First-principles data

According to rev-vdW-DF2, the transition-state structure for F diffusing into the Mo(111) slab (the most weakly bound atom of an adsorbed layer of 9.7 F atoms/nm² (5 per cell), with the others left on the surface, between its most stable site up to 2.15 Å deep and that 2.15 to 4.3 Å deep) has a frequency ν of the softer of the two F vibrations perpendicular to the diffusion path, host held fixed of 324 cm⁻¹ and a wavenumber ν̃ of the higher of two localised F modes across the path in a static lattice of 634 cm⁻¹.
At the r2SCAN level, an O atom (bonded to 4 In; 3.56 Å from the defect) at an O vacancy (charge +2; the missing O was bonded to 4 In; nearest metals In at 2.5 Å, In at 2.5 Å, In at 2.5 Å, In at 2.7 Å and In at 3.5 Å) in glassy In2O3 (remark: such values missed their lab check; a learned potential made the glass) shows a ¹⁷O C_Q of -3.15 MHz and an electric field gradient asymmetry parameter of 0.41.
According to RPBE//rev-vdW-DF2, CH3CH2CH2CH surface species on a Ni2Al3(10-11) slab with aluminum termination (remark: the same calculation in rev-vdW-DF2 missed its lab check) has an E_f (vs. CH4(g), H2(g)) of 3.00 eV.
According to binary-encounter-Bethe (BEB) theory on G0W0 levels//ωB97X-D3(BJ), gaseous ZrCl3(OSiMe3) (name: trichloro(trimethylsiloxo)zirconium) (remark: not checked against measurements) has an electron-impact ionization rate constant (Maxwellian EEDF, Te = 2 eV) of 4.4e-16 m³/s, an electron-impact ionization rate constant (Maxwellian EEDF, Te = 3 eV) of 4.6e-15 m³/s, an electron-impact ionization rate constant (Maxwellian EEDF, Te = 5 eV) of 3.5e-14 m³/s and an electron-impact ionization rate constant (Maxwellian EEDF, Te = 10 eV) of 1.9e-13 m³/s.
At the r²SCAN+rVV10 level, P21/c HfO2 with Se substituting for 6.25% of the anions (stress-free, Hf32O60Se4 cell) (remark: not checked against measurements) shows a VRH bulk modulus of 167 GPa and a G_VRH of 84 GPa.
According to DD-r²SCAN, Sn on In's site next to a vacancy of Zn in InGaZnO4 [P2/m] (with its cations ordered, on the In site with 6 O neighbours at a mean 2.19 Å, net spin 1 μB at charge 0 and 0 μB at charge -1) (remark: one charge is never the lowest (negative U); the carrier changes its orbital on the way; from an extrapolated curve; such barriers missed their lab check, and real ones can be far lower) has a classical hole capture barrier at charge -1 from the configuration coordinate diagram of 0.02 eV.
According to r²SCAN+rVV10//rev-vdW-DF2, SiFN(CH3)2* → SiN(CH3)2* + F* on the Ni/Si-terminated NiSi(010) surface (lattice parameters b < a < c) (remark: not checked against measurements) has an energy change of the surface reaction, each species adsorbed on its own of 0.08 eV.
At the ωB97M-V/SMD//B3LYP-D4 level, the first transition state for In–N bond cleavage in InF2(H2O)-NHIn(OH)2(H2O) (InN cluster model) by HF in water (3 further explicit waters, etchant at 1 mol/L, a path on which the metal first binds the new group; at this point: In-F forms) shows a Wiberg bond order (WBO) of the indium–nitrogen bond to the leaving group of 0.46, an IAO charge on the central In atom of 1.60 e, an IAO charge on the leaving N of -1.00 e and a Wiberg index of the developing In···F bond of 0.16.
At the PBEsol level, tetragonal barium titanium oxide (BaTiO3) [P4mm] (tetragonal perovskite structure, in tension along [111], other stresses relaxed) (remark: in r2SCAN the structure is unstable, or nearly so, even before it's strained) shows a true stress at 13.1% tensile strain of 13.5 GPa and a true stress at 13.8% tensile strain of 13.5 GPa.
At the TASK on r²SCAN+rVV10 geometries level, a short-circuited W(110)/HfO2(001)/W(110) capacitor with a polar Pca2_1 film (8 cation planes thick, bcc W strained to fit the film, abrupt single-domain model, polarization counted from cubic fluorite, with 1 O removed for each outermost cation at its top interface, polarized toward the top interface) (remark: the same calculation in HSE06 missed its lab check) shows a conduction-band offset from the electrode Fermi level (P away from the interface) of 2.07 eV, an n-type Schottky barrier with polarisation pointing towards the interface of 0.94 eV, a hole injection barrier at the electrode from which the polarization points away of 3.72 eV and a hole Schottky barrier height with polarization pointing toward the interface of 4.85 eV.
According to r²SCAN+rVV10, the band of the symmetric C-H stretch of CH3 bonded to Pt (2 modes per cell) at the reacting site after the step Pt(MeCp)Me3 → Pt(MeCp)Me2* + Me* on clean Ir(111) (1.0 nm² cell) (remark: not checked against measurements; other bonds also changed, which the equation doesn't show; the product may have lower forms) has a surface-normal component of the infrared intensity per cell of 22 km/mol.
At the optB88-vdW//rev-vdW-DF2 level, the reaction 6 AlH3(N(CH3)3)(g) + RuO4(g) → RuAl6(s) + 6 N(CH3)3(g) + 5 H2(g) + 4 H2O(g) (remark: this method missed its lab check, putting depositions too far uphill) shows a ZPE-uncorrected reaction energy (electronic energies only) of -7.07 eV, a ΔrG at 200 °C, pi = 1 bar for every gas of -11.51 eV, a ΔrG at 300 °C, pi = 1 bar for every gas of -12.51 eV and a ΔrG at 400 °C, pi = 1 bar for every gas of -13.51 eV.
According to r²SCAN+rVV10, a single Os atom adsorbed on Ta(110) (remark: this method missed its lab check on metal adatoms) has an adsorption energy relative to the free atom (negative = bound) of -8.317 eV.
At the LAK on r²SCAN geometries level, an O atom (bonded to 3 In and 1 Zn; 2.79 Å from the defect) at an O vacancy holding one H (charge +1; as H on metal; the missing O was bonded to 4 In; nearest metals In at 2.1 Å, In at 2.2 Å, In at 2.2 Å, In at 2.4 Å and In at 3.8 Å) in amorphous oxide of In and Zn in the atomic ratio 5:1 (remark: such values missed their lab check; a learned potential made the glass; includes a lasting rearrangement of the glass) shows a ¹⁷O C_Q of 2.60 MHz.
At the one-shot HSE06 on r²SCAN+rVV10 orbitals and geometries level, an unsupported 8-cation-layer (101) slab cleaved from ferroelectric o-HfO2 (Pca21) (polar axis c, with 3 H2O taken up on each face per 36 Å² cell) (remark: not checked against measurements; the bare film is only metastable; it may have no barrier to the lower form; sensitive to the arrangement of H; only metastable) shows an ionization potential change ΔI compared with the bare slab (bulk valence band top to vacuum level, both faces averaged) of -0.51 eV.
At the r²SCAN+rVV10 level, a wurtzite Al0.67Sc0.33N(0001) film sandwiched between Ti-terminated TiN(111) electrodes under short-circuit conditions (8 cation planes thick, ordered alloy with zigzag chains of the rarer cation, rock-salt TiN strained to fit the film, abrupt single-domain model, with 1 N removed and 1 O added for each outermost cation at its top interface, polarized toward the top interface, at the interface that the polarization points away from) (remark: not checked against measurements; the electrode is strained by up to 5.6%) shows a distance between the film's outermost cation plane and the first electrode plane of 2.45 Å, a corrugation of the electrode plane nearest the film of 0.08 Å, a QTAIM charge per unit area on the closer half of the electrode of 5.61 e/nm², an average net Bader charge of the outermost N in the film of -2.19 e and a signed distance from the film's outermost cation plane to its outermost nitrogen atom (outward positive) of 0.83 Å.
At the r²SCAN on HSE06 geometries level, Hf-site Co (Co_Hf) in ordered Hf0.5Zr0.5O2 [Pc] (polar orthorhombic phase, Hf and Zr in alternate (001) planes, charge +1, spin 1, about C1 symmetry, nucleus: O with 1 Co at 1.89 Å, 1 Zr at 2.48 Å and 1 Hf at 2.55 Å, 1.89 Å from the atom with the most spin) (remark: a lower, rearranged state exists; the ground state is unsure) shows a CQ(¹⁷O) of -10.3 MHz and a net unpaired spin inside the atomic Voronoi polyhedron of 0.801 electrons.
At the binary-encounter-Bethe (BEB) theory on G0W0 levels//ωB97X-D3(BJ) level, gaseous SiH3(SH) (name: (sulfanyl)silane) (remark: not checked against measurements) shows an electron-impact ionization rate constant (Maxwellian EEDF, Te = 2 eV) of 2.4e-16 m³/s, an electron-impact ionization rate constant (Maxwellian EEDF, Te = 3 eV) of 2e-15 m³/s, an electron-impact ionization rate constant (Maxwellian EEDF, Te = 5 eV) of 1.4e-14 m³/s and an electron-impact ionization rate constant (Maxwellian EEDF, Te = 10 eV) of 6.8e-14 m³/s.
At the harmonic transition-state theory on r²SCAN+rVV10//rev-vdW-DF2 level, the reaction SiH3N(CH3)2* → SiH2N(CH3)2* + H* on Si-terminated PtSi(011) (axes b < a < c) precovered with 3.8 CH3 per nm² (1.58 nm² cell) (remark: the same calculation in rev-vdW-DF2 missed its lab check on clean surfaces' barriers; any barrier to entering the layer is left out; may be too fast, as any rise to the separated fragments isn't counted) shows a log10(reaction probability per collision from the gas) at 300 °C, site blocking by the layer ignored of -0.1.
At the HSE06 level, a regular Si-O bond near the interface of monoclinic HfO2(001) on amorphous SiO2 (0.6 Å into the amorphous SiO2 from interface 1, total charge 0, reaction: Si-O + HF → Si-F + H-O) (remark: one path at one site in one model; the bonds that change differ from those named; an end point may not be fully relaxed; not checked against measurements) shows an energy barrier from the initial state to the transition state of 1.80 eV, a reverse activation energy of 1.07 eV and an energy of reaction (final minus initial state) of 0.72 eV.
At the HSE06 on r²SCAN geometries level, an O atom (bonded to 2 Ga and 1 Zn; 2.81 Å from the defect) at an O vacancy holding one H (charge +1; as H on metal; the missing O was bonded to 1 Ga and 2 Zn; nearest metals Ga at 1.8 Å, Zn at 2.1 Å, Zn at 2.8 Å, Zn at 3.2 Å and Zn at 3.3 Å) in a-InGaZnO (In:Ga:Zn = 1:1:4) (remark: such values missed their lab check; a learned potential made the glass) shows a ¹⁷O C_Q of 4.49 MHz.
At the PBE0-D3(BJ)/SMD//B3LYP-D4 level, the aqueous cleavage of the Al-N bond of Al(OH)2(H2O)-NHAl(OH)2(H2O) (a cluster model of AlN) by NH2OH (by its O) (3 further explicit waters, etchant at 1 mol/L, a path on which the metal first binds the new group) (remark: this method missed its lab check; includes the metal's uptake of water; the metal may hold too few waters; forms with a further bridge, which can be much lower, were left out) shows a ΔG(separated reactants → reactant complex) at 25 °C of -29.8 kJ/mol and a relative Gibbs energy of TS1 (Al-O formation, 25 °C, separated reactants taken as zero) of 19.4 kJ/mol.
According to HSE06, C substituting for O near the a-SiO2/a-InGaZnO4 interface (2.2 Å into the amorphous InGaZnO4 from interface 2) (remark: one site in one model; shallow levels aren't counted; includes a wider rearrangement of the stack) has a thermodynamically stable charge state for all Fermi levels in the gap of amorphous InGaZnO4 of 6 e.
At the PBEsol on HSE06 geometries level, Zr-site Co (Co_Zr) in monoclinic zirconium oxide (charge -1, spin 2, about C1 symmetry, nucleus: O with 1 Co at 2.11 Å and 3 Zr at 2.15 to 2.27 Å, 2.11 Å from the atom with the most spin) shows an a_iso(¹⁷O) of -10.6 MHz, an anisotropic ¹⁷O hyperfine coupling constant b (A∥ = a + 2b) of -3.89 MHz, a CQ(¹⁷O) of -1.61 MHz and a net unpaired spin inside the atomic Voronoi polyhedron of 0.120 electrons.
According to r²SCAN-D4/SMD//B3LYP-D4 with 12 explicit outer waters, the aqueous [WO2Cl(OH)(H2O)2]/[WOCl(OH)3(H2O)]⁻ redox couple (remark: the method's mean absolute error on like measurements is 0.30 V) has a standard reduction potential E° versus the standard hydrogen electrode of -0.75 V.
At the HSE06 level, the Ca–In complex (Ca_Ga–In_Ga) in gallium(III) nitride (GaN) (charge 0, spin 1/2, about C1 symmetry, nucleus: Ga with 4 N at 1.92 to 1.98 Å, 1.98 Å from the atom with the most spin) shows a ⁶⁹Ga quadrupole coupling constant of 26.1 MHz, an asymmetry parameter η of 0.33, a net unpaired spin inside the atomic Voronoi polyhedron of -0.005 electrons, an integrated s spin density inside the atomic PAW sphere of -0.005 electrons, a p-orbital spin population in the atom's PAW sphere of -0.011 electrons and a d-orbital spin population in the atom's PAW sphere of 0.009 electrons.
At the r²SCAN-D4/SMD//B3LYP-D4 level, the aqueous cleavage of the Si-N bond of Si(OH)2F-NHSiH3 (a cluster model of silicon nitride) by HF2⁻ with NH4⁺ (3 further explicit waters, etchant at 1 mol/L, its parts already together, associative path) (remark: this method missed its lab check; the change with temperature is unreliable; ωB97M-V's Si-N barriers are far below those from measured etch rates) shows a log10 of the reaction rate per bond in 1/s from the Eyring equation at 80 °C with the preassociated etchant complex at 1 M of 6.4.
According to ωB97M-V//ωB97X-D3(BJ), the gas-phase protolysis Ir(EtCp)(CO)2 + N2H4 → Ir(NH2NH)(CO)2 + EtCpH (EtCpH: 1-ethylcyclopentadiene) (remark: this method missed its lab check on transition metals' reaction enthalpies) has an enthalpy of reaction at 298 K of 97.1 kJ/mol, a reaction free energy ΔG at 100 °C and 1 bar of 90.4 kJ/mol, a reaction free energy ΔG at 200 °C and 1 bar of 88.1 kJ/mol, a reaction free energy ΔG at 300 °C and 1 bar of 85.8 kJ/mol and a reaction free energy ΔG at 400 °C and 1 bar of 83.3 kJ/mol.
At the r²SCAN+rVV10 level, a single Pd adatom on Ti(0001) (remark: this method missed its lab check on metal adatoms) shows an adsorption energy relative to the free atom (negative = bound) of -4.982 eV.
According to PBEsol, ZB GaN containing 4.17% lithium and 4.17% phosphorus (cation basis) (stress-free, one quasi-random Ga44Li2P2N48 cell) (remark: not checked against measurements) has an energy difference from the wurtzite phase, E − E_wurtzite of 34.6 meV per formula unit.
At the optB86b-vdW level, a bilayer of H-MoSeTe (Se-Mo-Te from the bottom) on H-MoSeTe (Te-Mo-Se from the bottom) sliding from AbA BcB to AbA CaC stacking (sites lettered from the bottom, anions in capitals) (remark: not checked against measurements; sensitive to the choice of valence shells) shows an interlayer BE of 25.54 meV Å⁻², a potential energy barrier for sliding one layer over the other of 20.12 meV per unit cell, an interlayer sliding barrier per unit area of 2.004 meV Å⁻² and an interlayer shear strength of 516 MPa.
According to r²SCAN+rVV10, aniline adsorbed on clean Re(0001) (coverage 0.95 per nm², intact) has a net QTAIM charge of the adsorbate of -0.60 e and a ΔΦ_ads of -1.51 eV.